{"formula": "InGaZnO4 (amorphous)", "case": "O atom (bonded to 2 Ga and 1 Zn; 3.16 Å from the defect) at interstitial H (charge -1; as a hydroxyl; nearest metals Zn at 2.4 Å, Zn at 2.6 Å, In at 2.8 Å, In at 2.8 Å and In at 2.9 Å)", "xc": "DFT (r2SCAN)", "remark": "not checked against measurements; a learned potential made the glass; it may ionize in a larger cell; metals trap two of the electrons, and in HSE06 such forms are almost never as stable as charge +1; without the cell's charged background, about 0.2 eV higher per unit of positive charge; with the core hole its sign may differ", "O 1s binding energy shift in the initial-state approximation, relative to the O mean in the pristine film [eV]": -0.03, "initial-state O 1s core-level shift (CLS) from the same atom's binding energy in the pristine structure [eV]": 0.02}